Calculated properties

Crystal  Symmetry  Functional  Result
Mn2FeCo2IrAl2  P-4m2  r2SCAN  ε2 at 0.5 eV excluding the intraband (Drude) term 48; ε2 at 0.75 eV excluding the intraband (Drude) term 34; ε2 at 1 eV excluding the intraband (Drude) term 22; ε2 at 1.25 eV excluding the intraband (Drude) term 20; ε2 at 1.5 eV excluding the intraband (Drude) term 21; ε2 at 2 eV excluding the intraband (Drude) term 23
Ta-W-Rh compound Ta2WRh  P4/mmm, No. 123  r2SCAN  ε2 at 0.5 eV excluding the intraband (Drude) term 57; ε2 at 0.75 eV excluding the intraband (Drude) term 44; ε2 at 1 eV excluding the intraband (Drude) term 37; ε2 at 1.25 eV excluding the intraband (Drude) term 39; ε2 at 1.5 eV excluding the intraband (Drude) term 36; ε2 at 2 eV excluding the intraband (Drude) term 40
Ca-Sc-Pd-Ga compound CaScPd2Ga2  P-3m1, No. 164  r2SCAN  ε2 at 3 eV excluding the intraband (Drude) term 10; ε2 at 5 eV excluding the intraband (Drude) term 6.2
calcium ruthenium gold nitride Ca2RuAuN  P4/mmm, No. 123  r2SCAN  ε2 at 0.5 eV excluding the intraband (Drude) term 65; ε2 at 0.75 eV excluding the intraband (Drude) term 46; ε2 at 1 eV excluding the intraband (Drude) term 31; ε2 at 1.25 eV excluding the intraband (Drude) term 18; ε2 at 1.5 eV excluding the intraband (Drude) term 12; ε2 at 2 eV excluding the intraband (Drude) term 9.8
Sr-Au-Bi compound Sr2Au8Bi  C2/m, No. 12  r2SCAN  ε2 at 0.5 eV excluding the intraband (Drude) term 80; ε2 at 0.75 eV excluding the intraband (Drude) term 62; ε2 at 1 eV excluding the intraband (Drude) term 40; ε2 at 1.25 eV excluding the intraband (Drude) term 30; ε2 at 1.5 eV excluding the intraband (Drude) term 23; ε2 at 2 eV excluding the intraband (Drude) term 16
scandium nickel phosphide Sc12Ni6P  Im-3, No. 204  r2SCAN  ε2 at 3 eV excluding the intraband (Drude) term 13; ε2 at 5 eV excluding the intraband (Drude) term 8.0
Ca-Mg-Pt-Al compound CaMgPt2Al  I-4m2, No. 119  r2SCAN  ε2 at 0.5 eV excluding the intraband (Drude) term 37; ε2 at 0.75 eV excluding the intraband (Drude) term 34; ε2 at 1 eV excluding the intraband (Drude) term 26; ε2 at 1.25 eV excluding the intraband (Drude) term 26; ε2 at 1.5 eV excluding the intraband (Drude) term 17; ε2 at 2 eV excluding the intraband (Drude) term 12
strontium rhodium arsenide SrRh2As2  P4/nmm, No. 129  r2SCAN  ε2 at 0.5 eV excluding the intraband (Drude) term 53; ε2 at 0.75 eV excluding the intraband (Drude) term 39; ε2 at 1 eV excluding the intraband (Drude) term 26; ε2 at 1.25 eV excluding the intraband (Drude) term 27; ε2 at 1.5 eV excluding the intraband (Drude) term 22; ε2 at 2 eV excluding the intraband (Drude) term 10
Hf2ZrNiPt2Al3  Amm2, No. 38  r2SCAN  ε2 at 3 eV excluding the intraband (Drude) term 14; ε2 at 5 eV excluding the intraband (Drude) term 10
La8PtSe4S3  R-3m, No. 166  r2SCAN+rVV10  ε2 at 0.5 eV excluding the intraband (Drude) term 50; ε2 at 0.75 eV excluding the intraband (Drude) term 36; ε2 at 1 eV excluding the intraband (Drude) term 33; ε2 at 1.25 eV excluding the intraband (Drude) term 13; ε2 at 1.5 eV excluding the intraband (Drude) term 7.4; ε2 at 2 eV excluding the intraband (Drude) term 3.5
Ca-Au-In compound CaAuIn  Pnma, No. 62  r2SCAN  ε2 at 0.5 eV excluding the intraband (Drude) term 59; ε2 at 0.75 eV excluding the intraband (Drude) term 46; ε2 at 1 eV excluding the intraband (Drude) term 36; ε2 at 1.25 eV excluding the intraband (Drude) term 30; ε2 at 1.5 eV excluding the intraband (Drude) term 21; ε2 at 2 eV excluding the intraband (Drude) term 18
Hf-Nb-Mn compound HfNbMn  I4mm, No. 107  r2SCAN  ε2 at 3 eV excluding the intraband (Drude) term 25; ε2 at 5 eV excluding the intraband (Drude) term 12
Ba-Ag-Au compound Ba4Ag2Au5  P2/m, No. 10  r2SCAN  ε2 at 3 eV excluding the intraband (Drude) term 5.7; ε2 at 5 eV excluding the intraband (Drude) term 5.2
La-Ni-In compound LaNiIn5  P4/mmm, No. 123  r2SCAN  ε2 at 3 eV excluding the intraband (Drude) term 12; ε2 at 5 eV excluding the intraband (Drude) term 7.8
Pd-Cu-Bi compound Pd4Cu3Bi  P4/mmm, No. 123  r2SCAN  ε2 at 0.5 eV excluding the intraband (Drude) term 83; ε2 at 0.75 eV excluding the intraband (Drude) term 56; ε2 at 1 eV excluding the intraband (Drude) term 37; ε2 at 1.25 eV excluding the intraband (Drude) term 30; ε2 at 1.5 eV excluding the intraband (Drude) term 27; ε2 at 2 eV excluding the intraband (Drude) term 18
chromium vanadium oxide CrV2O6  P42/mnm, No. 136  r2SCAN+U  ε2 at 0.5 eV excluding the intraband (Drude) term 22; ε2 at 0.75 eV excluding the intraband (Drude) term 14; ε2 at 1 eV excluding the intraband (Drude) term 9.3; ε2 at 1.25 eV excluding the intraband (Drude) term 11; ε2 at 1.5 eV excluding the intraband (Drude) term 6.4; ε2 at 2 eV excluding the intraband (Drude) term 5.1